{"compound": "Co₃AgC", "space_group": "Pm3̄m", "method": "HSE", "remark": "doubtful", "shear modulus (Hill average) [GPa]": 88.91, "Young's modulus (Hill average) [GPa]": 226.8, "elastic constant C11 [GPa]": 314.6, "elastic constant C12 [GPa]": 95.05, "elastic constant C44 [GPa]": 77.18, "Poisson's ratio (Hill average)": 0.275}
{"compound": "Pt₂MgGa", "space_group": "P4/mmm", "method": "PET-OMAD-S (machine-learned potential)", "shear modulus (Hill average) [GPa]": 55.45, "Young's modulus (Hill average) [GPa]": 147.9, "elastic constant C11 [GPa]": 223.0, "elastic constant C12 [GPa]": 95.69, "elastic constant C13 [GPa]": 124.8, "elastic constant C33 [GPa]": 196.7}
{"compound": "ordered In₀.₄Ga₀.₄Al₀.₂P", "space_group": "I4̄m2", "method": "PET-OMat-S (machine-learned potential)", "shear modulus (Hill average) [GPa]": 38.96, "Young's modulus (Hill average) [GPa]": 98.48, "elastic constant C11 [GPa]": 128.1, "elastic constant C12 [GPa]": 27.35, "elastic constant C13 [GPa]": 52.18, "elastic constant C33 [GPa]": 105.9}
{"compound": "VNbAs₂P₂", "space_group": "Cm", "method": "PET-OMAD-S (machine-learned potential)", "shear modulus (Hill average) [GPa]": 93.90, "Young's modulus (Hill average) [GPa]": 229.0, "Poisson's ratio (Hill average)": 0.219, "longitudinal speed of sound in a polycrystal [km/s]": 6.440, "transverse speed of sound in a polycrystal [km/s]": 3.861, "elastic Debye temperature [K]": 508.7}
{"compound": "SrIn₅Pd₂", "space_group": "Immm", "method": "SevenNet-0 (machine-learned potential)", "shear modulus (Hill average) [GPa]": 9.98, "Young's modulus (Hill average) [GPa]": 28.06, "highest zone-centre vibration of the computed cell [cm⁻¹]": 177.6, "Poisson's ratio (Hill average)": 0.406, "longitudinal speed of sound in a polycrystal [km/s]": 2.920, "transverse speed of sound in a polycrystal [km/s]": 1.162}
{"compound": "Sc6Ni2PdZn3", "space_group": "Cmmm", "method": "MACE-MPA-0 (machine-learned potential)", "shear modulus (Hill average) [GPa]": 41.79, "Young's modulus (Hill average) [GPa]": 106.5, "highest zone-centre vibration of the computed cell [cm⁻¹]": 200.3, "energy of mixing from Sc2PdZn and Sc2NiZn in the P4/mmm structure [meV/atom]": 5.381, "Poisson's ratio (Hill average)": 0.275, "longitudinal speed of sound in a polycrystal [km/s]": 4.987}
{"compound": "CaNbP", "space_group": "P4/nmm", "method": "PET-MAD-S 1.6 (machine-learned potential)", "shear modulus (Hill average) [GPa]": 40.27, "Young's modulus (Hill average) [GPa]": 105.4, "elastic constant C11 [GPa]": 138.9, "elastic constant C12 [GPa]": 125.4, "elastic constant C13 [GPa]": 45.91, "elastic constant C33 [GPa]": 134.3}
{"compound": "Au4Al2Sn3BiSb2", "space_group": "I-42m", "method": "MACE-MPA-0 (machine-learned potential)", "shear modulus (Hill average) [GPa]": 7.65, "Young's modulus (Hill average) [GPa]": 22.11, "elastic constant C11 [GPa]": 95.01, "elastic constant C12 [GPa]": 53.75, "elastic constant C13 [GPa]": 55.37, "elastic constant C33 [GPa]": 89.24}
{"compound": "Y2Hf2Ru3Ir", "space_group": "I4mm", "method": "MACE-MPA-0 (machine-learned potential)", "shear modulus (Hill average) [GPa]": 70.27, "Young's modulus (Hill average) [GPa]": 183.7, "highest zone-centre vibration of the computed cell [cm⁻¹]": 185.2, "energy of mixing from YHfIr2 and YHfRu2 in the P4/mmm structure [meV/atom]": -25.14, "Poisson's ratio (Hill average)": 0.307, "longitudinal speed of sound in a polycrystal [km/s]": 4.676}
{"compound": "Sc2AlN3", "space_group": "C2/m", "method": "PET-OMAD-S (machine-learned potential)", "shear modulus (Hill average) [GPa]": 159.4, "Young's modulus (Hill average) [GPa]": 382.0, "Poisson's ratio (Hill average)": 0.198, "longitudinal speed of sound in a polycrystal [km/s]": 9.939, "transverse speed of sound in a polycrystal [km/s]": 6.099, "elastic Debye temperature [K]": 922.3}
{"compound": "ordered In₀.₅Al₀.₅P₀.₇₅Sb₀.₂₅", "space_group": "Amm2", "method": "PET-OMat-S (machine-learned potential)", "shear modulus (Hill average) [GPa]": 32.13, "Young's modulus (Hill average) [GPa]": 81.74, "Poisson's ratio (Hill average)": 0.272, "Vickers hardness (empirical estimate) [GPa]": 4.852, "longitudinal speed of sound in a polycrystal [km/s]": 5.045, "transverse speed of sound in a polycrystal [km/s]": 2.823}
{"compound": "ordered CuInS₀.₅Se₁.₅", "space_group": "C2", "method": "GGA-PBEsol", "shear modulus (Hill average) [GPa]": 23.59, "Young's modulus (Hill average) [GPa]": 63.25, "Poisson's ratio (Hill average)": 0.341, "longitudinal speed of sound in a polycrystal [km/s]": 4.174, "transverse speed of sound in a polycrystal [km/s]": 2.052, "elastic Debye temperature [K]": 240.6}